With HSE06-D3//r²SCAN+rVV10, we obtain for SiI4 on fluorinated m-HfO2(-111), surface F density 18.3 × 10¹⁴ cm⁻² (associative (non-dissociative) adsorption at 0.76 nm⁻²) (remark: not checked against measurements; the surface is metastable, as it has a lower form) an adsorption energy (negative if bound) of -0.90 eV.
With RPBE at r²SCAN's lattice, we obtain for the (V(O) + H(i)) complex in α-Al2O3 (R-3c) (charge -3, C1 symmetry, local vibrational mode: the highest of 3) a harmonic wavenumber of 1852 cm-1.
With r²SCAN + SOC, we obtain for Ta3B2 (P4/mbm) (remark: not checked against measurements) a squared Drude plasma energy (along a) of 17.0 eV² and a squared Drude plasma energy (along c) of 29.0 eV².
With LAK on r²SCAN geometries, we obtain for an O atom (bonded to 1 In, 1 Ga and 2 Zn at 1.87 to 2.36 Å) in In-Ga-Zn oxide (amorphous, 1:3:6 metal atomic ratio) (pristine, quenched model 3) (remark: such values missed their lab check; a learned potential made the glass) a quadrupole coupling C_Q of ¹⁷O of -3.11 MHz.
Calculations on the hydrolytic cleavage of Si(OSiH3)2(CH3)-OSiH3 (model cluster for low-k SiOCH) at its Si–O bond with the aid of HF in aqueous medium (adduct-free direct pathway, 1 M etchant, 3 added explicit waters) with ωB97M-V/C-PCM//B3LYP-D4 (remark: this method missed its lab check) yield a Gibbs energy of the reactant complex relative to the separated reactants (25 °C) of 39.4 kJ/mol, a Gibbs energy of the transition state relative to the separated reactants (Si-O forms, Si-O breaks and 5 H transfers, 25 °C) of 114.5 kJ/mol and a Gibbs energy of the product complex relative to the separated reactants (25 °C) of 48.0 kJ/mol.
Calculations on gaseous TeHEt (name: ethylhydridotellurium) with B2GP-PLYP-D3(BJ)//ωB97X-D3(BJ) (remark: not checked against measurements) yield a vertical ionization energy of 8.19 eV, an adiabatic ionization energy of 8.16 eV, an adiabatic electron affinity (the anion is in loosely held pieces) of -0.02 eV and an anion vertical detachment energy (the anion is in loosely held pieces) of 2.04 eV.
Calculations on adsorbed NH3 on the (211) surface of rhodium (slab cell with a surface area of 1.07 nm²) with harmonic free energies on RPBE//rev-vdW-DF2 (remark: rough, and ignores reactions) yield an equilibrium coverage (200 °C, under 10 Pa of NH3) of 0.0 per nm², an equilibrium coverage (300 °C, under 10 Pa of NH3) of 0.0 per nm² and an equilibrium coverage (400 °C, under 10 Pa of NH3) of 0.0 per nm².
Calculations on a Si dangling bond (backed by two N and one O) near the interface of SiO2 on Si3N4 (0.7 Å into the amorphous Si3N4 from interface 2, total charge 0, reaction: Si-H → bare Si + H on a nearby anion) with HSE (remark: one path at one site in one model; not checked against measurements) yield a reaction energy (final less initial state) of 0.66 eV.
With HSE06 (relaxed in HSE06), we obtain for F on O's site in amorphous In-Ga-Zn oxide (In:Ga:Zn = 2:1:3) (at an O site originally bonded to Ga at 1.78 Å, Zn at 1.88 Å, Zn at 1.97 Å) (remark: a learned potential made the glass; not checked against measurements; one site in one model) a reaction energy of filling the O vacancy (negative if favourable) (from ½F2, charge 0 when empty and +1 when filled, Fermi level at the conduction band minimum) of -4.19 eV and a reaction energy of filling the O vacancy (negative if favourable) (from ½F2, charge +2 when empty and +1 when filled, Fermi level at the conduction band minimum) of -4.54 eV.
With GGA-PBEsol, we obtain for a 2-atom Pt cluster on monolayer 1T-HfS2 (lowest form found, including any reaction with the surface) (remark: the same calculation in r2SCAN+rVV10 missed its lab check; it reacts with the surface, and a lower structure may well be missing; the program warned about an electronic state) a binding energy per atom against free atoms (positive if bound) of 5.40 eV.
Calculations on the reaction Ge-O-H* + Hf(NMe2)4 → Ge-O-Hf(NMe2)3* + HNMe2 (next cycle's ligand exchange; following O-H* + GeCl4 → O-GeCl3* + HCl and then O-GeCl3* + H2O → O-GeCl2(OH)* + HCl and then O-GeCl2(OH)* + H2O → O-GeCl(OH)2* + HCl and then O-GeCl(OH)2* + H2O → O-Ge(OH)3* + HCl; the grafted Ge is bonded to one O of the surface) on low-cristobalite SiO2(101) with 4.9 single silanol groups per square nanometre (in-plane supercell area 1.63 nm²) with r²SCAN+rVV10 (remark: this method missed its lab check on barriers; a barrierless path may exist; a lower path may exist) yield an activation barrier (from the adsorbed state) of 0.26 eV, a transition-state energy (relative to the separated reactants) of -1.29 eV and a reverse barrier (from the adsorbed products) of 0.06 eV.
With transition-state theory on r²SCAN+rVV10, we obtain for the reaction Si-O + H2O → Si-OH + H-O of one molecule with one Si-O bond in H-free amorphous silicon oxycarbide with 9 at.% C (Si42C10O64 model) (at one 1.68 Å bond selected for low transition-state and product energies, attacked Si coordinated by 3 O and 1 C, leaving O by 2 Si, Si–O–Si angle 125°) (remark: not checked against measurements; the glass is a bond-switching model; no tunnelling or back reaction) a log10 of the prefactor in s⁻¹ (including the zero-point term, 25 °C) of 12.0, a log10 of the rate constant in s⁻¹ (once the molecule is beside the bond, 400 °C) of 8.7, a log10 of the rate per bond in s⁻¹ (in equilibrium with the gas at 1 bar, 400 °C) of 6.3, a log10 of the prefactor in s⁻¹ (including the zero-point term, 400 °C) of 11.3, a log10 of the rate constant in s⁻¹ (once the molecule is beside the bond, 900 °C) of 9.5 and a log10 of the rate per bond in s⁻¹ (in equilibrium with the gas at 1 bar, 900 °C) of 5.9.
With rev-vdW-DF2, we obtain for outward diffusion of O at the Si-terminated IrSi(011) surface (axes b < a < c, 1.3 O atoms/nm², from its most stable site up to 2.15 Å deep to that on the surface) (remark: not checked against measurements) an overall barrier (without zero-point energy) of 0.80 eV, a zero-point correction to the barrier of -0.03 eV and a rate prefactor (300 °C) of 7e+12 s⁻¹.
With r²SCAN+rVV10, we obtain for Pca2₁ Hf0.5Zr0.5O2 (Hf16Zr16O64 SQS supercell, one configuration, matched to the polar phase's (001) plane at -2% biaxial strain, own lowest-energy orientation) a volume per cation site of 33.47 Å³ and a mean in-plane stress (positive if tensile) of -0.5 GPa.
Calculations on the gas-phase dissociative ionization e⁻ + In(CH2Ph)Cl2 → InCl2⁺ + CH2Ph + 2 e⁻ with ωB97M-V//ωB97X-D3(BJ) (remark: not checked against measurements) yield a thermochemical threshold energy at 0 K of 10.27 eV.
With ωB97M-V//ωB97X-D3(BJ), we obtain for gaseous TiI4 (name: titanium tetraiodide) a change in the cation's energy on relaxing from the neutral's geometry of -0.29 eV and a change in the anion's energy on relaxing from the neutral's geometry of -0.51 eV.
Calculations on a freestanding (100)-oriented film of TiO2 in the α-PbO2 structure (Pbcn, 6 cation layers thick) (indices defined for lattice constants 4.5, 5.5, 4.9 Å, nothing adsorbed) with r²SCAN on r²SCAN+rVV10 geometries (remark: not checked against measurements) yield a surface energy (mean of both faces) of 1.48 J/m2 and a magnitude of the difference between its faces' vacuum levels of 0.00 eV.
With rev-vdW-DF2, we obtain for the reaction SiCl(CH3)2* → SiClCH3* + CH3* on Ir(111) (remark: this method missed its lab check) an activation barrier from the adsorbed reactant of 0.50 eV.
Calculations on the reaction [C2H2N3]* + MoCl5 → Cl* + [C2H2N3]MoCl4 at a full inhibitor layer of 1,2,4-triazole (bound by triazole + NH2* → C2H2N3* + NH3; 3.4 per nm²) on amorphous Si3N4 with 4.3 NH2 and 4.3 NH per nm² (1.16 nm² cell, gas at 10 Pa) with transition-state theory on optB88-vdW//r²SCAN+rVV10 (remark: not checked against measurements; from a constrained structure, not a true saddle; its edge-sharing tetrahedra may be unusually reactive; one patch of a glass that a learned potential made; the slab has a lower form; with estimated vibrations) yield a log10 of the net rate per site in s⁻¹, ignoring competing reactions (250 °C) of -10.6, a log10 of the net rate per site in s⁻¹, ignoring competing reactions (400 °C) of -8.5 and a log10 of the net rate per site in s⁻¹, ignoring competing reactions (550 °C) of -7.3.
With LAK on r²SCAN geometries, we obtain for an O atom (bonded to 1 In and 2 Ga; 3.56 Å from the defect) at interstitial H (charge -1; as H on metal; nearest metals Ga at 1.6 Å, Ga at 2.4 Å, Zn at 2.5 Å, Zn at 3.0 Å and In at 3.5 Å) in In-Ga-Zn oxide (amorphous, 2:2:1 metal atomic ratio) (remark: such values missed their lab check; a learned potential made the glass; usually not the lowest form at this charge; includes a lasting rearrangement of the glass) a quadrupole coupling C_Q of ¹⁷O of 5.73 MHz.
With HISS, we obtain for the As(O) defect in monoclinic Ga2O3 (3-fold Ga-coordinated O site, mean distance 1.91 Å, total magnetic moment 0 μB for q = +1 and 1 μB for q = 0, metastable configuration for q = +1) (remark: one charge is never the lowest (negative U); this method missed its lab check) a transition level above valence band (+1/0) of 3.52 eV and a transition level below conduction band (+1/0) of 1.88 eV.
With HSE, we obtain for an O vacancy near the interface of HfO2 on Si(001) (5.2 Å into the amorphous HfO2 from interface 2, the lower (001) face of Si against HfO2, at a site bonded to 3 Hf) (remark: one site in one model; one charge is only metastable; the glass itself may hold the carrier; the defect moves or rebonds away from this site; a nearby site is lower; a lower structure may be missing; this method missed its lab check) a transition level above valence band of Si (+2/0) of 1.80 eV, a transition level below conduction band of Si (+2/0) of -0.67 eV, a transition level above valence band of amorphous HfO2 (+2/0) of 4.49 eV and a transition level below conduction band of amorphous HfO2 (+2/0) of 1.07 eV.
Calculations on the gas-phase reaction SiCl3(OiPr) → SiHCl3 + Me2CO with ωB97M-V//PBE0-D3(BJ) (remark: not checked against measurements) yield a reaction enthalpy at 298 K of 164.9 kJ/mol, a Gibbs energy of reaction at 298 K and 1 bar of 112 kJ/mol, a Gibbs energy of reaction at 500 K and 1 bar of 74 kJ/mol and a Gibbs energy of reaction at 700 K and 1 bar of 37 kJ/mol.
Calculations on the reaction RuCl2(OH)(g) + e⁻ → RuCl2(g) + OH⁻(g) with ωB97M-V//ωB97X-D3(BJ) (remark: not checked against measurements; a ground state's spin is unsure) yield a thermochemical threshold energy at 0 K of 0.70 eV.
Calculations on interstitial O in a non-crystalline In-Ga-Zn mixed oxide (In:Ga:Zn = 3:1:2 by moles of metal) (at a site where it rests at charge 0 as a peroxide ion, with O bonded to Zn at 2.02 Å, and O bonded to Zn at 1.93 Å, Ga at 1.98 Å, In at 2.39 Å) with HISS (remark: a learned potential made the glass; not checked against measurements, and a related check on crystals missed; a single hole may be bound too weakly; one site in one model) yield an effective correlation energy U of -0.51 eV.
With HSE06 on r²SCAN+rVV10 geometries, we obtain for the polar Pca2₁ phase of ZrO2 with 3.12 cat.% Ba and compensating vacancies on 1.56% of O sites ((111) film under -1% biaxial strain, one quasirandom Zr31BaO63 supercell, lowest of the unconstrained polarization-reversal paths found, 32 f.u. reversed) a computed band gap (at the transition state) of 5.27 eV.
With GGA-PBEsol, we obtain for wurtzite-type ZnO with cadmium substituted on 16.7% of the cation sites (stress-free, single Zn40Cd8O48 special quasirandom structure, collective polarization reversal through the hexagonal-BN-like intermediate) (remark: not checked against measurements) a switching barrier of 115.3 meV per formula unit, an energy of the reversed state relative to the start, with the dopants left in place of 0.4 meV per formula unit and a spontaneous polarization (half the charge switched along c) of 81.8 μC/cm².
Calculations on the polar Pca2₁ phase of ZrO2 with 3.12 cat.% Sr and compensating vacancies on 1.56% of O sites ((111) film, +2% biaxial strain, Zr31SrO63 SQS cell, single domain, axis 1 = long axis, axis 3 ∥ P (fluorite reference)) with LDA (remark: not checked against measurements) yield a piezoelectric constant e33 of -1.44 C/m², a piezoelectric constant e31 of -1.18 C/m², a piezoelectric constant e32 of -1.84 C/m², a piezoelectric constant e15 of -0.21 C/m² and a piezoelectric constant e24 of 0.79 C/m².
Calculations on one added water molecule (whole or as two hydroxyls) in amorphous InGaZnO4 (at a site beside a void where it rests at charge 0 as two hydroxyls, with O bonded to In at 2.15 Å, In at 2.25 Å, Ga at 2.27 Å, and O bonded to Zn at 2.05 Å, Zn at 2.12 Å, In at 2.38 Å) with HSE (remark: a learned potential made the glass; not checked against measurements, and a related check on crystals missed; one site in one model) yield an energy as two hydroxyls less that as the whole molecule of -0.18 eV.
Calculations on an In atom (neighbours O at 2.15, 2.17 and 2.18 Å; H at 1.96 Å; nearest metal In at 2.99 Å; 1.79 Å from the defect) with the most spin in its sphere at an O vacancy holding one H (charge 0; as H on metal; the missing O was bonded to 2 In and 1 Zn; nearest metals In at 1.8 Å, Zn at 2.0 Å, In at 2.2 Å, In at 3.5 Å and Ga at 3.5 Å) in amorphous In-Ga-Zn oxide (In:Ga:Zn = 4:2:3) with LAK on r²SCAN geometries (remark: not checked against measurements; a learned potential made the glass; it may ionize in a larger cell; the isotropic part lacks core polarization; this form is never the stable one in HSE06) yield an isotropic ¹¹⁵In hyperfine coupling of 2523 MHz, a principal ¹¹⁵In hyperfine value (smallest in size) of 2439 MHz, a principal ¹¹⁵In hyperfine value (middle in size) of 2454 MHz and a principal ¹¹⁵In hyperfine value (largest in size) of 2677 MHz.
With rev-vdW-DF2, we obtain for silicon substituting for a single nickel atom 0.7 Å beneath the nickel-terminated (100) surface of delta-Ni2Si (crystal axes b, a, c in order of increasing length) a height of Si above the clean surface's top atoms of -0.06 Å, a displacement of Si from the lattice site of 0.62 Å, a distance from Si to the nearest Ni of 2.36 Å, a distance from Si to the nearest Si of 2.36 Å, a Bader charge of Si of 0.04 e and a largest displacement of a host atom of 0.28 Å.
With r²SCAN+rVV10, we obtain for the reaction H* + H* → H2(g) (recombinative desorption) at the two atoms of one dimer (Si-H and C-H) on otherwise clean silicon (001)-(2×1) surface (in-plane supercell area 2.36 nm²) (remark: not checked against measurements) a reaction energy (to the separated products) of 2.19 eV, a reaction energy (to the adsorbed products, before desorption) of 2.15 eV and a desorption energy of the gaseous product of 0.04 eV.